Computed values

Compound & Space group & Method & Remark & Result & experiment \\
\hline
HgBe₃I₄Br₄ & Cc & r2SCAN & - & bulk modulus 1 GPa & - \\
Ca2V3O8 & C2/m & Boltzmann equation in r2SCAN+U & without scattering by spins & ratio of the best direction's lattice thermal conductivity to the worst's at 300 K by the Boltzmann equation in r2SCAN+U 1.16; lattice thermal conductivity in its worst direction at 300 K by the Boltzmann equation in r2SCAN+U 5.49 W/(m K); mean lattice thermal conductivity in r2SCAN+U at 300 K 5.79 W/(m K) & - \\
InGa₂Sb₃ & Cc & r2SCAN+rVV10 & - & net magnetic moment 0.00 μB/atom & - \\
zeta′-Au₅Sn & - & anisotropic Eliashberg theory in r2SCAN & - & superconducting temperature by anisotropic Eliashberg theory in r2SCAN 0.9 K & superconducting temperature = 1.1 K \\
K₂Cu₃Se₃ & P6₃/mcm & r2SCAN+rVV10 & - & formation energy -0.62 eV/atom & - \\
GaMoO₃ & P6₃/mmc & r2SCAN+U & - & volume 11.2 Å³/atom & - \\
Zn8TeSe7 & F-43m & HSE06 & - & density 5.23 g/cm³; energy above competing phases 13 meV/atom & - \\
HfSnS₃ (210) surface & P2₁/c & r2SCAN+rVV10 & - & surface energy 0.40 J/m2 & - \\